Calculated properties

- RuSb2O6 (space group P4_2/mnm): DFT-r2SCAN formation enthalpy -1.31 eV/atom
- K2CuVSe2S2 (space group C2): DFT-r2SCAN atomic volume 26.3 Å³ per atom
- La4Ti3O12 (space group R-3): Boltzmann equation in r2SCAN relative coherence contribution to the lattice thermal conductivity at 300 K (BTE, r2SCAN) 23.44 %, max-to-min anisotropy ratio of the phonon thermal conductivity at 300 K from r²SCAN BTE calculations 1.09, r2SCAN BTE phonon thermal conductivity κph in the direction of poorest heat conduction at 300 K 2.65 W m⁻¹ K⁻¹, mean fractional phonon linewidth at T = 300 K from r²SCAN Boltzmann transport calculations 3.28 %, directionally averaged lattice thermal conductivity κL at 300 K from the r2SCAN phonon BTE 2.80 W m⁻¹ K⁻¹
- BaAgInTe2 (space group R3m): DFT-r2SCAN atomic volume 36.5 Å³ per atom